Calculated properties

BEEF-vdW run on Ga5N2P3 (R3m) finished: formation energy = -0.21 eV per atom